amorphous Al2O3 with 7.2 OH per nm², reaction O-H* + Hf(NO3)4 → O-Hf(NO3)3* + HNO3, 1.11 nm² cell, gas at 10 Pa / transition-state theory on HSE06-D3(BJ)//r2SCAN+rVV10 (remark: r2SCAN+rVV10 missed its lab check on sticking probabilities; includes a surface proton's move; one patch of a glass that a learned potential made; other bonds change too; the slab has a lower form) / base-10 logarithm of the per-site net rate in s⁻¹ at 150 °C, assuming no competing reactions 0.3 / base-10 logarithm of the per-site net rate in s⁻¹ at 250 °C, assuming no competing reactions 2.7 / base-10 logarithm of the per-site net rate in s⁻¹ at 350 °C, assuming no competing reactions 3.9 / base-10 logarithm of the per-site net rate in s⁻¹ at 450 °C, assuming no competing reactions 3.9
NH2/NH-terminated amorphous Si3N4 (4.3 NH2/nm², 4.3 NH/nm²), reaction [C2H3O2]* + Hf(NO3)4 → NO3* + [C2H3O2]Hf(NO3)3 at a full inhibitor layer of acetic acid (bound by AcOH + NH2* → C2H3O2* + NH3; 4.3 per nm²), lateral cell area 1.16 nm², under 10 Pa of gas / transition-state theory on optB88-vdW//r2SCAN+rVV10 (remark: not checked against measurements; from a constrained structure, not a true saddle; its edge-sharing tetrahedra may be unusually reactive; one patch of a glass that a learned potential made; the slab has a lower form; with estimated vibrations) / base-10 logarithm of the per-site net rate in s⁻¹ at 150 °C, assuming no competing reactions -19.8 / base-10 logarithm of the per-site net rate in s⁻¹ at 250 °C, assuming no competing reactions -16.6 / base-10 logarithm of the per-site net rate in s⁻¹ at 350 °C, assuming no competing reactions -14.5
bare Ru(0001), reaction WCl5 → WCl3* + Cl* + Cl* (in which further bonds part too), 1.01 nm² cell, gas at 10 Pa / transition-state theory on optB88-vdW//r2SCAN+rVV10 (remark: r2SCAN+rVV10 missed its lab check on sticking probabilities; other bonds change too) / base-10 logarithm of the per-site net rate in s⁻¹ at 150 °C, assuming no competing reactions 4.1 / base-10 logarithm of the per-site net rate in s⁻¹ at 250 °C, assuming no competing reactions 4.1 / base-10 logarithm of the per-site net rate in s⁻¹ at 350 °C, assuming no competing reactions 4.0 / base-10 logarithm of the per-site net rate in s⁻¹ at 450 °C, assuming no competing reactions 3.9
methylated amorphous SiO2 with 2.8 Si-CH3/nm² and 1.4 OH/nm² (model of SiOCH), reaction C2F3O2* + H2 → CF3COOH + H* at a full inhibitor layer of CF3COOH (bound by CF3COOH + OH* → C2O2F3* + H2O; 0.7 per nm²), lateral cell area 1.45 nm², under 10 Pa of gas / transition-state theory on rev-vdW-DF2//r2SCAN+rVV10 (remark: r2SCAN+rVV10 missed its lab check on layers' densities and losses; one patch of a glass that a learned potential made; the slab may have a lower form) / base-10 logarithm of the per-site net rate in s⁻¹ at 150 °C, assuming no competing reactions -18.7 / base-10 logarithm of the per-site net rate in s⁻¹ at 250 °C, assuming no competing reactions -14.7 / base-10 logarithm of the per-site net rate in s⁻¹ at 350 °C, assuming no competing reactions -12.0 / base-10 logarithm of the per-site net rate in s⁻¹ at 450 °C, assuming no competing reactions -10.1
bare W(110) surface, reaction [C2H5O]* + HfCp2Me2 → Me* + [C2H5O]Hf(C5H5)2Me (HfCp2Me2 = bis(cyclopentadienyl)dimethylhafnium) at a full inhibitor layer of ethanol (bound by EtOH → C2H5O* + ½ H2; 6.7 per nm²), lateral cell area 1.48 nm², under 10 Pa of gas / transition-state theory on optB88-vdW//r2SCAN+rVV10 (remark: not checked against measurements; a higher saddle may lie on the way; an inhibitor lifts off the surface, over an unknown barrier; from a constrained structure, not a true saddle; includes a rearrangement of the surface; the separated products may be too high; the top may be a constrained point on the way into the layer; with estimated vibrations) / base-10 logarithm of the per-site net rate in s⁻¹ at 150 °C, assuming no competing reactions -22.2 / base-10 logarithm of the per-site net rate in s⁻¹ at 250 °C, assuming no competing reactions -18.7 / base-10 logarithm of the per-site net rate in s⁻¹ at 350 °C, assuming no competing reactions -16.3
amorphous HfO2 with 6.7 OH per nm², reaction O-H* + Hf(MeCp)2Me(OMe) → O-Hf(MeCp)2Me* + MeOH (Hf(MeCp)2Me(OMe) = methoxo(methyl)bis(methylcyclopentadienyl)hafnium) at a full inhibitor layer of (dimethylamino)trimethylsilane (bound by SiMe3(NMe2) + H* → SiC3H9* + C2H7N; 2.5 per nm²), less one molecule per cell,, 1.19 nm² cell, gas at 10 Pa / transition-state theory on optB88-vdW//r2SCAN+rVV10 (remark: not checked against measurements; one patch of a glass that a learned potential made; with estimated vibrations) / base-10 logarithm of the per-site net rate in s⁻¹ at 150 °C, assuming no competing reactions -9.6 / base-10 logarithm of the per-site net rate in s⁻¹ at 250 °C, assuming no competing reactions -8.0 / base-10 logarithm of the per-site net rate in s⁻¹ at 350 °C, assuming no competing reactions -7.6
amorphous Ta2O5 surface bearing 4.7 OH groups per nm², reaction [C5H7O2]* + MoCl5 → Cl* + [C5H7O2]MoCl4* at a full inhibitor layer of acetylacetone (enol) (bound by Hacac + OH* → C5H7O2* + H2O; 3.1 per nm²), less one molecule per cell,, lateral cell area 1.27 nm², under 10 Pa of gas / transition-state theory on rev-vdW-DF2//r2SCAN+rVV10 (remark: not checked against measurements; in the adsorbed product the ligand only bridges to the surface; one patch of a glass that a learned potential made; the product can fall back, so it assumes a further step that takes 1 s; the slab has a lower form; with estimated vibrations) / base-10 logarithm of the per-site net rate in s⁻¹ at 250 °C, assuming no competing reactions -6.9 / base-10 logarithm of the per-site net rate in s⁻¹ at 400 °C, assuming no competing reactions -8.3 / base-10 logarithm of the per-site net rate in s⁻¹ at 550 °C, assuming no competing reactions -9.1
clean TiN (100) facet, reaction [C4H7O]* + Ru(EtCp)2 → EtCp* + [C4H7O]Ru(EtCp)* (Ru(EtCp)2 = bis(ethylcyclopentadienyl)ruthenium) at a full inhibitor layer of butanal (bound by butanal → C4H7O* + ½ H2; 5.6 per nm²), lateral cell area 1.78 nm², under 10 Pa of gas / transition-state theory on r2SCAN+rVV10 (remark: not checked against measurements; a structure isn't fully relaxed; from a constrained structure, not a true saddle; the final products' energy is unknown; with estimated vibrations) / base-10 logarithm of the per-site net rate in s⁻¹ at 150 °C, assuming no competing reactions -82.0 / base-10 logarithm of the per-site net rate in s⁻¹ at 250 °C, assuming no competing reactions -66.5 / base-10 logarithm of the per-site net rate in s⁻¹ at 350 °C, assuming no competing reactions -56.0